CaI$_6$K$_4$ in R$\bar{3}$c, no. 167 was studied in r²SCAN+rVV10, where its mass density equals 3.49 g/cm^3, its decomposition energy (negative if stable) equals 14 meV atom⁻¹ and its cohesive energy per atom equals 3.06 eV per atom. Ba$_2$Cl$_6$Zn in P2$_1$/c, no. 14 was studied in r²SCAN+rVV10, where its mass density equals 3.97 g/cm^3, its decomposition energy (negative if stable) equals 28 meV atom⁻¹ and its cohesive energy per atom equals 4.03 eV per atom. Within r²SCAN+rVV10, BiPb$_3$ in Pm$\bar{3}$m, no. 221 is found to have a mass density of 11.20 g/cm^3, a decomposition energy (negative if stable) of 22 meV atom⁻¹, a cohesive energy per atom of 2.94 eV per atom and a total density of states (TDOS) at E$_F$ of 0.51 per eV per atom. Al$_2$PdY in Cmcm, no. 63 was studied in r2SCAN, where its mass density equals 5.44 g/cm^3, its decomposition energy (negative if stable) equals -7 meV atom⁻¹ and its total density of states (TDOS) at E$_F$ equals 0.43 per eV per atom. Within r2SCAN, scandium aluminate perovskite is found to have a mass density of 4.29 g/cm^3, a decomposition energy (negative if stable) of 14 meV atom⁻¹ and a cohesive energy per atom of 6.80 eV per atom. As measured, it has a density of 4.28 g/cm³ (perovskite). Co$_2$CsP$_2$ in I4/mmm, no. 139 (no spin) was studied in PBE, where its mass density equals 5.17 g/cm^3, its cohesive energy per atom equals 4.14 eV per atom and its total density of states (TDOS) at E$_F$ equals 0.48 per eV per atom. zirconium nitride fluoride (ZrNF) in P2$_1$/c, no. 14 was studied in r2SCAN, where its mass density equals 5.43 g/cm^3, its decomposition energy (negative if stable) equals -100 meV atom⁻¹ and its cohesive energy per atom equals 6.62 eV per atom. Ag$_3$Br$_6$Rh in P2$_1$/c, no. 14 was studied in r2SCAN, where its mass density equals 6.09 g/cm^3, its decomposition energy (negative if stable) equals 39 meV atom⁻¹ and its cohesive energy per atom equals 2.67 eV per atom. Pt$_3$Sc$_2$Zr$_3$ in P6$_3$/mcm, no. 193 was studied in r2SCAN, where its mass density equals 10.08 g/cm^3, its decomposition energy (negative if stable) equals 67 meV atom⁻¹, its cohesive energy per atom equals 6.24 eV per atom and its total density of states (TDOS) at E$_F$ equals 0.81 per eV per atom. Ge$_3$Zr$_5$ in P6$_3$/mcm, no. 193 was studied in r2SCAN, where its mass density equals 7.04 g/cm^3, its decomposition energy (negative if stable) equals -12 meV atom⁻¹, its cohesive energy per atom equals 5.89 eV per atom and its total density of states (TDOS) at E$_F$ equals 0.42 per eV per atom. As measured, it has a density of 7.29 g/cm³ (Mn5Si3 type, x-ray density). lithium metatitanate (Li$_2$TiO$_3$) in Cmc2$_1$, no. 36 was studied in r2SCAN, where its mass density equals 2.76 g/cm^3, its decomposition energy (negative if stable) equals 70 meV atom⁻¹ and its cohesive energy per atom equals 5.53 eV per atom. In the lab, Li2TiO3 (C2/c) shows a density of 3.42 g/cm³. Within r2SCAN, BaNiO₂ in Cmcm is found to have a mass density of 6.04 g/cm^3, a decomposition energy (negative if stable) of -80 meV atom⁻¹ and a cohesive energy per atom of 5.16 eV per atom. Br$_2$Cl$_4$Cs$_2$Sn in I4/mmm, no. 139 was studied in r²SCAN+rVV10, where its mass density equals 3.98 g/cm^3, its decomposition energy (negative if stable) equals 4 meV atom⁻¹ and its cohesive energy per atom equals 3.21 eV per atom. Within BEEF-vdW, Os2Pt2Ag in P-3m1 is found to have a mass density of 18.61 g/cm^3 and a total density of states (TDOS) at E$_F$ of 0.91 per eV per atom. PbMg2I6 in P-3m1 was studied in r²SCAN+rVV10, where its mass density equals 4.53 g/cm^3, its decomposition energy (negative if stable) equals 209 meV atom⁻¹ and its cohesive energy per atom equals 2.57 eV per atom. Within r2SCAN, Pt$_3$Zr$_5$ in P6$_3$/mcm, no. 193 is found to have a mass density of 10.86 g/cm^3, a decomposition energy (negative if stable) of 16 meV atom⁻¹, a cohesive energy per atom of 6.59 eV per atom and a total density of states (TDOS) at E$_F$ of 0.97 per eV per atom. Within PBE, P$_2$RbRu$_2$ in I4/mmm, no. 139 is found to have a mass density of 5.29 g/cm^3, a decomposition energy (negative if stable) of -174 meV atom⁻¹, a cohesive energy per atom of 4.88 eV per atom and a total density of states (TDOS) at E$_F$ of 0.48 per eV per atom. Within r2SCAN, sodium hexafluoroantimonate(V) (NaSbF$_6$) in R$\bar{3}$, no. 148 is found to have a mass density of 3.54 g/cm^3, a decomposition energy (negative if stable) of -193 meV atom⁻¹ and a cohesive energy per atom of 3.84 eV per atom. C15 Cu$_2$Mg was studied in PBE, where its mass density equals 5.76 g/cm^3, its decomposition energy (negative if stable) equals -70 meV atom⁻¹, its cohesive energy per atom equals 3.00 eV per atom and its total density of states (TDOS) at E$_F$ equals 0.40 per eV per atom. Experiment gives it a density of 5.76 g/cm³ (single crystal, 298 K). Within r2SCAN, MgMoO3 in P-1 is found to have a mass density of 5.27 g/cm^3 and a decomposition energy (negative if stable) of 45 meV atom⁻¹. SrZnSb2 in P4/nmm was studied in r²SCAN+rVV10, where its mass density equals 5.98 g/cm^3, its decomposition energy (negative if stable) equals 5 meV atom⁻¹, its cohesive energy per atom equals 2.97 eV per atom and its total density of states (TDOS) at E$_F$ equals 0.12 per eV per atom. double perovskite barium lutetium tantalate was studied in r2SCAN, where its mass density equals 8.19 g/cm^3, its decomposition energy (negative if stable) equals -100 meV atom⁻¹ and its cohesive energy per atom equals 6.83 eV per atom. LaThPbSb in Cmm2 was studied in PBEsol, where its mass density equals 8.80 g/cm^3 and its total density of states (TDOS) at E$_F$ equals 0.28 per eV per atom. GeHfTe in P4/nmm, no. 129 was studied in r2SCAN, where its mass density equals 9.77 g/cm^3, its decomposition energy (negative if stable) equals 32 meV atom⁻¹, its cohesive energy per atom equals 4.90 eV per atom and its total density of states (TDOS) at E$_F$ equals 0.13 per eV per atom. In experiments on it, the density is 9.88 g/cm³ (tetragonal, X-ray density). K$_5$P$_2$Zn in R$\bar{3}$m, no. 166 was studied in r2SCAN, where its mass density equals 2.13 g/cm^3, its cohesive energy per atom equals 1.86 eV per atom and its total density of states (TDOS) at E$_F$ equals 0.553 per eV per atom. ordered Li$_2$Hg$_{0.25}$Cd$_{0.75}$Cl$_4$ in Pm, no. 6 was studied in r²SCAN+rVV10, where its mass density equals 3.30 g/cm^3 and its cohesive energy per atom equals 3.11 eV per atom. Within r²SCAN+rVV10, sodium hexafluoroplumbate (Na$_2$PbF$_6$) in R$\bar{3}$, no. 148 is found to have a mass density of 4.70 g/cm^3 and a cohesive energy per atom of 3.72 eV per atom. Within optB86b-vdW, GaS$_3$Tl$_3$ in C2/c, no. 15 is found to have a mass density of 7.02 g/cm^3 and a decomposition energy (negative if stable) of 15 meV atom⁻¹. KBe4P3 in P4/mmm was studied in r²SCAN+rVV10, where its mass density equals 2.25 g/cm^3, its decomposition energy (negative if stable) equals -48 meV atom⁻¹ and its cohesive energy per atom equals 3.86 eV per atom. norsethite barium magnesium carbonate in R$\bar{3}$c, no. 167 was studied in r2SCAN, where its mass density equals 3.83 g/cm^3, its decomposition energy (negative if stable) equals 1 meV atom⁻¹ and its cohesive energy per atom equals 5.93 eV per atom. As measured, BaMg(CO3)2 (norsethite) has a density of 3.838 g/cm³ (298 K, X-ray cell volume). Within r²SCAN+D4, Ge3Si2Te5 in Cm is found to have a mass density of 5.56 g/cm^3. Within r2SCAN, K3TiF7 in R-3m is found to have a mass density of 2.65 g/cm^3, a decomposition energy (negative if stable) of 39 meV atom⁻¹ and a cohesive energy per atom of 4.60 eV per atom.